First-principles data

We ran r2SCAN+rVV10 with HSE06 band edges on the Pd vacancy (V_Pd) in PdGeSeS2 (C2/m) (remark: further charges may be stable) and found that its unpaired-electron count n_unp at a net charge of +1 is 1, its unpaired-electron count n_unp at a net charge of 0 is 0.00, its unpaired-electron count n_unp at a net charge of -1 is 1 and its unpaired-electron count n_unp at a net charge of -2 is 0.00. When the (110) Ti5TaO12 surface (C2/m) (top layer O, then O and 2 Ti) is calculated with r2SCAN meta-GGA, the outward displacement of the outermost O atoms relative to the slab centre is 0.22 Å. We ran r2SCAN with HSE06 band edges on Zr vacancy in Ba3Zr2O7 (I4/mmm) (in the growth that favours it most) (remark: further charges may be stable) and found that its defect formation energy at the valence band maximum (q = 0) is 5.58 eV, its defect formation energy at the valence band maximum (q = -1) is 7.10 eV, its defect formation energy at the valence band maximum (q = -2) is 8.59 eV, its defect formation energy at the valence band maximum (q = -3) is 9.75 eV and its defect formation energy at the valence band maximum (q = -4) is 11.70 eV. We ran r2SCAN with HSE06 band edges on interstitial H in Cu2Al2SeS3 (C2) (in the growth that favours it most) (remark: further charges may be stable) and found that its midgap formation energy is 1.80 eV. When C substituting for N (C_N) in Ca3AlN3 (P21/c) (reduced coordinates (0.26, 0.62, 0.53), position 4e) is calculated with r2SCAN with HSE06 band edges, the no-phonon line energy for electron trapping by the defect in charge state 0 is 1.93 eV, the relaxation energy E_rel (electron capture, initial charge 0) is 0.56 eV, the average phonon energy ⟨ħω⟩ for electron trapping at a defect of charge 0 is 58 meV, the lower bound on the Huang–Rhys factor S for electron capture in charge state 0 is 9.7, the classical electron capture barrier for charge state 0 is 0.85 eV and the emission peak energy for radiative electron capture in charge state 0 is 1.37 eV. When F substituting for O (F_O) in Ba4Ti3O10 (Fmm2) (on the 8c site with fractional coordinates (0, 0.2, 0.52)) is calculated with r2SCAN with HSE06 band edges, the (+1/0) level relative to the valence band maximum is 3.37 eV and the (+1/0) level's depth below the conduction band minimum is 0.47 eV. When the (0001) Ca2Zr7O16 surface (R-3) (top layer 3 O, then 3 Zr) is calculated with r2SCAN meta-GGA, the outward displacement of the outermost O atoms relative to the slab centre is -0.01 Å. We ran r2SCAN meta-GGA on the (010) MgZn2O3 surface (Imm2) (top layer ZnO, then MgO) and found that its offset of occupied surface levels above the VB edge is 0.12 eV and its mean in-plane tensile surface stress is -1.2 N/m. We ran r2SCAN meta-GGA on the (110) La2Pd2In surface (P4/mbm) (top layer Pd, then La2Pd2) and found that its vacuum work function is 3.81 eV. We ran r2SCAN+rVV10 on the (110) surface of zinc-blende HgSe (F-43m) (ending in HgSe over HgSe) and found that its outward displacement of the outermost Hg atoms relative to the slab centre is -0.62 Å and its outward displacement of the outermost Se atoms relative to the slab centre is 0.22 Å. When Li on Zn's site in α-Zn2V2O7 (C2/c) is calculated with HSE06 hybrid DFT, the (+1/-1) level relative to the valence band maximum is 0.75 eV and the (+1/-1) level's depth below the conduction band minimum is 3.28 eV. When the (110) HoFe4Al8 surface (I4/mmm) (top layer 2 Al, then 2 Al and 2 Fe and, on the other side, top layer HoFe2, then 2 Al) is calculated with r2SCAN meta-GGA, the mean E_surf is 2.06 J m-2 and the half the trace of the mean surface stress tensor (tensile positive) is 0.7 N/m. We ran r2SCAN with HSE06 band edges on Li substituting for Mg (Li_Mg) in MgCN2 (magnesium carbodiimide) (R-3m) (remark: further charges may be stable) and found that its (0/-1) level relative to the valence band maximum is 0.94 eV and its (0/-1) level's depth below the conduction band minimum is 4.14 eV. We ran r2SCAN meta-GGA on a neutral Al vacancy in Co2VAl (Fm-3m) (Al-rich) and found that its unrelaxed formation energy E_f is 4.34 eV and its net magnetic moment change Δμ is -3 μ_B. When the (110) Ag2CdGeS4 surface (Pna21) (top layer CdGeS2, then AgCdS) is calculated with r2SCAN meta-GGA, the offset of occupied surface levels above the VB edge is 0.31 eV and the mean in-plane tensile surface stress is 0.3 N/m. When the (001) Ba2Ti6O13 surface (C2/m) (top layer O, then Ti (out of BaTi) and O, from the bulk band edges) is calculated with r2SCAN+U, the E_vac − E_CBM is 2.53 eV. When S substituting for N (S_N) in C12H16CaK2N12O16 (C2/m) (4g site at (0, 0.15, 0)) is calculated with HSE06 hybrid DFT, the (+1/-1) level relative to the valence band maximum is 4.06 eV and the (+1/-1) level's depth below the conduction band minimum is 2.15 eV. We ran r2SCAN meta-GGA on the (100) Ba2PdF6 surface (Cmce) (top layer a half layer of Pd, then 2 F, from the bulk band edges) and found that its E_vac − E_CBM is 5.00 eV. We ran r2SCAN+rVV10 on AgV2S4 (P3m1) and found that its computed monolayer band gap is 0.00 eV. When the (100) Sr21In8Pb7 surface (Fm-3m) (top layer a half layer of Sr, then Sr5Pb5) is calculated with r2SCAN meta-GGA, the vacuum work function is 2.42 eV. When interstitial Ag diffusion in zinc blende boron nitride (F-43m) (q = 0, unpaired electrons: 1) is calculated with HSE06 hybrid DFT, the 3D migration barrier is 2.79 eV. We ran r2SCAN meta-GGA on the dilute limit of Bi doping in HfCrP (Pnma) (remark: it replaces P; with a chemical potential of -2.32 eV for the replaced atom) and found that its dissolution energy from the elemental solute is 2.04 eV. We ran HSE06 hybrid DFT on a Nb–N defect pair (Nb_Sn–N_O) in rutile tin(IV) oxide and found that its (+1/0) level relative to the valence band maximum is 1.39 eV and its (+1/0) level's depth below the conduction band minimum is 1.45 eV. When a random substitutional alloy of Mo0.733W0.267B (Cmcm) is calculated with r2SCAN meta-GGA, the heat of mixing is -5.6 meV/atom, the interaction parameter of mixing Ω_mix is -0.057 eV per shared site, the mass per unit volume is 10.48 g cm⁻³ and the V/V_Vegard − 1 is 0.0 %.